Calculated properties

rhombohedral YTeF in R-3m; r²SCAN; min. optical phonon freq. at Γ (imag. as negative): 29.97 cm⁻¹
trigonal GaRbSbH in P3m1; r²SCAN; cell parameter a: 4.395 angstrom; lattice constant c: 6.304 angstrom; ρ: 4.376 g/cm^3; average nearest-neighbor distance: 2.167 angstrom
Sn4Ge7Si in P3m1; MACE-MPA-0 (machine-learned potential); bulk modulus B0: 61 GPa
CsCaH2F in P4/mmm; GGA-PBEsol; hole effective mass (harmonic mean over directions): 0.669 m₀; modulus of rigidity (Hill average): 23.62 GPa; aggregate Young's modulus Y (VRH): 57.04 GPa; stiffness matrix element C11: 56.13 GPa; stiffness matrix element C12: 10.21 GPa
cubic SnCuAuZr in F-43m; GGA-PBEsol (remark: doubtful: the cell is unstable against strain in DFT); stiffness matrix element C11: 111.7 GPa; stiffness matrix element C12: 133.8 GPa; stiffness matrix element C44: 24.49 GPa
tetragonal AgLaZnCa in P4mm; GGA-PBEsol; basal-plane resistivity scaling figure of merit (ρ0λ): 11.46 10⁻¹⁶ Ω m²; ρλ along the c-axis: 35.48 10⁻¹⁶ Ω m²; Poisson's ratio from the Hill-averaged bulk and shear moduli: 0.293; polycrystalline longitudinal sound velocity: 3.528 km s⁻¹; polycrystalline shear wave velocity: 1.908 km s⁻¹; θD from elastic constants: 217.3 K
cubic HgBe3Te4 in P-43m, -1.5% biaxial strain in the (110) plane; LDA (remark: without LO-TO splitting); highest Γ-point phonon frequency: 501 cm⁻¹
monoclinic Ni3CoPd2Pt2 in C2/m; PET-OMat-S (machine-learned potential); E_f: -0.04 eV atom⁻¹